Compound & Symmetry & System & Method & Result \\
\hline
In$_{2}$O$_{3}$ & Pnma & - & HSE06 with spin–orbit coupling & undoped Seebeck coefficient (900 K) -848 μV/K \\
AlMn$_{4}$Mo & F$\bar{4}$3m & - & r2SCAN with spin–orbit coupling & orbital moments (spins along a, Mn) 0.012 μB; orbital moments (spins along b, Mn) 0.013 μB \\
BiBrPo & P3m1 & - & r2SCAN+rVV10 & states at Fermi level with spin-orbit coupling 0.015 per eV per atom \\
Sc5ZrAu6 & Immm & - & DFT-r2SCAN & field gradient's asymmetry (Zr) 0.25 \\
CeHf$_{3}$O$_{8}$ & P1 & aluminum replacing hafnium (Al$_{Hf}$), site 1a at 0.48 0.51 0.95, in the growth that favours it most & r2SCAN with HSE06 band edges & formation energy with Fermi level in mid gap 1.68 eV \\
Ag2GeO3 & P212121 & V on Ge's site, in equilibrium with the phases into which the crystal would decompose & r2SCAN with HSE06 band edges & formation energy with Fermi level at valence band top (charge +1) -0.26 eV \\
Ir$_{2}$MoNi & I4/mmm & - & DFT-r2SCAN & field gradient Vzz (Ir) 3.76 ×10²¹ V/m²; field gradient's asymmetry (Ir) 0.00; quadrupole coupling size (Ir) 74.3 MHz; highest NQR line (Ir) 37.1 MHz \\
CaPt2Si & Pnma & - & DFT-r2SCAN & field gradient Vzz (Pt) -20.3 ×10²¹ V/m²; field gradient's asymmetry (Pt) 0.93 \\
CrFe$_{3}$Mo$_{2}$ & R$\bar{3}$m & - & r2SCAN with spin–orbit coupling & magnetic anisotropy constant -1.34 MJ/m³; magnetic anisotropy energy -0.16 meV per magnetic atom \\
OsTb$_{3}$ & Pnma & - & DFT-r2SCAN & field gradient Vzz (Os) 14.2 ×10²¹ V/m²; field gradient's asymmetry (Os) 0.02; quadrupole coupling size (Os) 296 MHz; highest NQR line (Os) 148 MHz \\
K$_{3}$O$_{7}$ScSi$_{2}$ & P6$_{3}$/mmc & at 300 K & DFT-r2SCAN & median free path (heat carriers) 2.6 nm; median lifetime (heat carriers) 1.0 ps \\
MnGe2Te2F2 & P-4m2 & - & r2SCAN with spin–orbit coupling & orbital moments (spins along c, Mn) 0.021 μB; orbital moments (spins along a, Mn) 0.035 μB \\